DFT results

PBEsol ΔSCF on r2SCAN+rVV10 geometries run on β-Si3N4 (0001) surface without adsorbates, C atom (in C5H5; bonded to H and 2 C; one of 4 alike) of reacted MgCp2 (split into C5H5Mg (on N and Si) and C5H5 (on Si)), at a coverage of 0.67/nm² (remark: not checked against measurements; the surface is metastable, as it has a lower form; other products may be lower) finished: core-level C 1s binding-energy shift (relative to C bonded to H, 2 C and Mg in gaseous MgCp2) = -0.43 eV
HSE06 ΔSCF on r2SCAN+rVV10 geometries run on hydroxylated (0001) slab of wurtzite ZnO (bridging OH: 5.6 nm⁻²), C atom (in C2H3O2; bonded to 2 O and C) of the adsorbed product of the step OH* + AcOH → OAc* + H2O, at a coverage of 0.92/nm² (remark: not checked against measurements; the slab has an unscreened polarization field; the product may have lower forms; less sure, as electrons probably drifted into a level that the hole pulls down) finished: core-level C 1s binding-energy shift (relative to C bonded to 2 O and C in gaseous AcOH) = -3.36 eV
RPBE ΔSCF on r2SCAN+rVV10 geometries run on bare Mo(110), C atom (in C10H9Ni; bonded to H and 2 C, and to 3 Mo of the surface) of reacted NiCp2 (split into C10H9Ni (on Mo) and H (on Mo)), coverage 0.89 per nm² (remark: not checked against measurements; other products may be lower) finished: core-level C 1s binding-energy shift (relative to C bonded to 4 H in gaseous CH4, after adding the adsorbate-free surface's work function) = -1.88 eV
HSE06 ΔSCF on r2SCAN+rVV10 geometries run on (0001) face of SiC (4H polytype) bearing one OH per uppermost Si atom, C atom (in C8H25HfN4; bonded to 3 H and N; one of 8 alike) of reacted Hf(NMe2)4 (turned into C8H25HfN4 (with H from the slab, on O)), at a coverage of 1.02/nm² (remark: not checked against measurements; an idealized termination; other products may be lower) finished: core-level C 1s binding-energy shift (relative to C bonded to 3 H and N in gaseous Hf(NMe2)4, a mean over 8 such atoms) = -0.39 eV